We ran LAK on trigonal BaCoSiO6 (P312) (in the BaIrSiO6 lattice) and found that its magnetic moment is 0.3 μB/atom.

When cubic Ir2Si (Fm-3m) is calculated with AM05 (remark: without LO-TO splitting), the highest Γ-point phonon frequency is 398 cm-1.

When Ti2CGe MAX phase (P63/mmc) (+0.5% biaxial strain in the (10-10) plane) is calculated with r²SCAN, the V/N is 13 Å^3/atom.

When trigonal HfW2S6 (P-31m) is calculated with vdW-DF-C09, the V/N is 18 Å^3/atom.

When cubic YAg4Al (F-43m) (in the YAg4In lattice) is calculated with HSE06, the calculated energy band gap is 0.0 eV.

We ran r²SCAN on WAl (P4/nmm) (on the lattice of WSi) and found that its average DOS within approximately ±0.2 eV of the Fermi level is 0.434 states/eV per atom and its mean carrier speed at the Fermi energy is 4.924 10⁵ m/s.

When Cu2Sb-type MnAlGe (P4/nmm) (+2% biaxial strain in the (110) plane) is calculated with MACE-MPA-0 (machine-learned potential), the minimum optical phonon frequency ω_min at the Γ point (imaginary modes negative) is 116.3 cm-1.

When tetragonal LiYS2 (I41/amd) is calculated with r²SCAN (remark: without LO-TO splitting), the highest Γ-point phonon frequency is 293 cm-1.

We ran HSE06 on MgRuPd2 (P4/mmm) and found that its average DOS within approximately ±0.2 eV of the Fermi level is 0.736 states/eV per atom, its mean carrier speed at the Fermi energy is 4.252 10⁵ m/s, its elastic stiffness constant C11 is 168.4 GPa, its elastic stiffness constant C12 is 173.1 GPa, its elastic stiffness constant C13 is 142.2 GPa and its elastic stiffness constant C33 is 224.4 GPa.

When tetragonal YRu2In2C (P4/mmm) is calculated with HSE06, the formation energy is -0.2 eV atom⁻¹.

We ran r2SCAN+SOC on ZrAgInAl (Pmmm) and found that its V/N is 19 Å^3/atom.

When orthorhombic InAlB2P4 (Pmm2) (at 5 GPa) is calculated with evGW0@PBEsol, the calculated energy band gap is 0.8 eV.